## Cl-loss channel forming Sn(NH2)⁻ in DEA to gaseous SnCl(NH2)
ωB97M-V//ωB97X-D3(BJ) results
remark: not checked against measurements
thermochemical threshold at 0 K: 3.59 eV

## gas-phase SiH3⁺ formation via e⁻ + GeH(SiH3) → GeH + SiH3⁺ + 2e⁻
B2GP-PLYP-D3(BJ)//ωB97X-D3(BJ) results
remark: not checked against measurements
thermochemical threshold at 0 K: 10.43 eV

## dissociative electron capture by gaseous SbF2 to give SbF + F⁻
r2SCAN-D4//ωB97X-D3(BJ) results
remark: not checked against measurements
thermochemical threshold at 0 K: 1.25 eV

## gas-phase dissociative ionization e⁻ + Rh(Me-amd)(C2H4)2 → Rh(C2H4)2 + Me-amd⁺ (rearranged) + 2 e⁻, Me-amd: N,N'-dimethylacetamidinato
PBE0-D3(BJ)//ωB97X-D3(BJ) results
remark: not checked against measurements
thermochemical threshold at 0 K: 11.33 eV

## gas-phase dissociative ionization e⁻ + Ni(EtCp)(OH) → Ni(OH) + EtCp⁺ + 2 e⁻
ωB97M-V//ωB97X-D3(BJ) results
remark: not checked against measurements; a ground state's spin is unsure
thermochemical threshold at 0 K: 11.32 eV

## gas-phase dissociative ionization e⁻ + Zr(NCO)(OMe)3 → Zr(OMe)3 + NCO⁺ + 2 e⁻
ωB97M-V//ωB97X-D3(BJ) results
remark: not checked against measurements
thermochemical threshold at 0 K: 16.90 eV

## gas-phase dissociative ionization e⁻ + CoCl2(py) → CoCl(py) + Cl⁺ + 2 e⁻, py: pyridine
ωB97M-V//ωB97X-D3(BJ) results
remark: not checked against measurements
thermochemical threshold at 0 K: 16.76 eV

## gas-phase dissociative electron attachment e⁻ + RhCp(NH3) → RhCp⁻ + NH3
ωB97M-V//ωB97X-D3(BJ) results
remark: not checked against measurements
thermochemical threshold at 0 K: 0.48 eV